{"compound": "Ca-Pt-Zn compound CaPt₂Zn₃", "space_group": "P6/mmm, No. 191", "method": "DFT-r2SCAN", "average partial charge on calcium by Bader partitioning [e]": 1.45, "average partial charge on platinum by Bader partitioning [e]": -1.17, "average partial charge on zinc by Bader partitioning [e]": 0.30}
{"compound": "KSr2AcTe4", "space_group": "P2/m", "method": "r2SCAN+rVV10", "electron density-of-states effective mass [m_e]": 0.64, "N_c at room temperature [cm^-3]": 1.3e+19, "splitting between the lowest and second-lowest conduction bands [eV]": 1.62, "hole effective mass m_h* [m_e]": 0.87, "hole density-of-states effective mass [m_e]": 1.2, "effective density of states for holes at room temperature [cm^-3]": 3.1e+19}
{"compound": "Ba₂LaFe₃O₈ (barium lanthanum iron oxide)", "space_group": "P4/mmm, No. 123", "method": "r2SCAN+U", "electron effective mass in the ab plane [m_e]": 1.7, "effective mass of electrons along the crystallographic c axis [m_e]": 25}
{"compound": "Ti-Co-Cu compound TiCo₂Cu", "space_group": "Fm3̄m, No. 225", "method": "DFT-r2SCAN", "imaginary dielectric function ε_2 (interband only) at 3 eV": 22, "imaginary dielectric function ε_2 (interband only) at 5 eV": 8.5}